Computed values

rev-vdW-DF2 run on solid Sn(S2CNEt2)2(Me)2, molecular crystal, space group C2/c, 6 formula units per primitive cell (remark: this method missed its lab check on differences between like compounds; probably too high, as the crystal has no thermal expansion or disorder) finished: molar entropy of sublimation at T = 298 K and p = 1 bar = 253 J/(mol K)
rev-vdW-DF2 run on solid Bi(Me)3, molecular crystal, space group P-1, 2 formula units per primitive cell (remark: this method missed its lab check on differences between like compounds; probably too high, as the crystal has no thermal expansion or disorder) finished: molar entropy of sublimation at T = 298 K and p = 1 bar = 163 J/(mol K)